- hexagonal GaN, Li_Ga-Sn_Ga complex, charge -1, atom: Li with 4 N at 2.00 to 2.05 Å, part of the defect: r2SCAN ΔSCF (remark: such values missed their lab check, which had only other elements) core-level Li 1s binding-energy shift (relative to Li on Ga's site at charge -2) 0.42 eV, initial-state part of the Li 1s shift (relative to Li on Ga's site at charge -2) 0.42 eV, final-state (screening) part of the Li 1s shift (relative to Li on Ga's site at charge -2) 0.00 eV